When a sheet of ZrSSe (on the lattice of PtSSe) is calculated with GGA-PBEsol, the EA is 5.3 eV.
When a freestanding sheet of ordered W0.5Mo0.5STe (+2% in-plane biaxial strain) is calculated with GGA-PBEsol (remark: doubtful), the EA is 5.0 eV.
We ran DFT-LDA on a freestanding sheet of ordered SnS1.5Se0.5 (remark: doubtful) and found that its EA is 5.5 eV.
When a freestanding sheet of ordered In0.75Ga0.25Te (+4.5% in-plane biaxial strain) is calculated with BLYP, the EA is 4.3 eV.
We ran HSE on a sheet of WMoS4 (-0.75% uniaxial strain in its plane, at right angles to a shortest lattice vector) and found that its EA is 4.0 eV.
We ran PBE+D3(BJ) on a freestanding sheet of ordered In0.5Ga0.5Se (remark: doubtful) and found that its EA is 4.4 eV.
We ran revTPSS on a freestanding sheet of CuBr and found that its EA is 3.5 eV.
We ran GGA-PBE on a sheet of InSbSTe2 (remark: doubtful) and found that its EA is 5.3 eV.
When a freestanding sheet of GeBiSbSe4 is calculated with optB88-vdW (remark: doubtful), the EA is 6.0 eV.
When a freestanding sheet of GaS (lattice fixed to that of GaSe) is calculated with GGA-PBEsol, the EA is 4.5 eV.
When a freestanding sheet of TlI is calculated with GGA-PBE, the EA is 2.5 eV.
We ran RPBE on a freestanding sheet of GeSe (-1.5% in-plane biaxial strain) and found that its EA is 3.1 eV.
We ran GGA-PBEsol on a freestanding sheet of BiSnSbS4 (remark: doubtful) and found that its EA is 5.2 eV.
When a freestanding sheet of ScSbSeTe2 is calculated with GGA-PBE (remark: doubtful), the EA is 5.0 eV.
We ran GGA-PBE on a freestanding sheet of Sb3BiSe2Te4 and found that its EA is 4.5 eV.
We ran RPBE on a freestanding sheet of ordered ZrS0.5Se1.5 and found that its EA is 5.0 eV.
When a sheet of GaTe (on the lattice of GaSe) is calculated with HSE06@PBE, the EA is 3.3 eV.
We ran GGA-PBE on a freestanding sheet of BiSb3S3Te3 (+6% in-plane biaxial strain) (remark: doubtful) and found that its EA is 4.8 eV.
When a sheet of In2PBr (-1.2% biaxial strain in its plane) is calculated with HSE06@PBE, the EA is 5.1 eV.
We ran r²SCAN on a freestanding sheet of ordered As2S1.5Te1.5 and found that its EA is 4.6 eV.
We ran DFT-LDA on a freestanding sheet of SnS and found that its EA is 3.5 eV.
We ran TPSS on a sheet of Sb2S3 and found that its EA is 5.2 eV.
When a sheet of AgSbBr4 is calculated with DFT-LDA, the EA is 4.8 eV.
We ran HSE on a sheet of MoSeTe (remark: doubtful) and found that its EA is 4.2 eV.
We ran HSE on a freestanding sheet of BiSb3S6 (remark: doubtful) and found that its EA is 3.7 eV.
When a sheet of V2Se3Te is calculated with HSE (remark: doubtful), the EA is 5.0 eV.
We ran HSE06@PBE on a freestanding sheet of ordered Hg0.5Zn0.5Cl2 (ΔL/L0 = +3% along the in-plane direction orthogonal to a shortest lattice vector, other dimensions clamped) and found that its EA is 4.7 eV.
When a sheet of Pb2SSe is calculated with GGA-PBE (remark: doubtful), the EA is 3.0 eV.
We ran RPBE on a freestanding sheet of Pb3ICl5 (remark: doubtful) and found that its EA is 3.8 eV.
When a freestanding sheet of Hf2TiS5Se is calculated with WC, the EA is 5.6 eV.
When a freestanding sheet of ordered Sn0.5Ge0.5Te (+1% in-plane biaxial strain) is calculated with GGA-PBEsol (remark: doubtful), the EA is 3.3 eV.
We ran GGA-PBE on a sheet of GeBi2Te4 and found that its EA is 4.3 eV.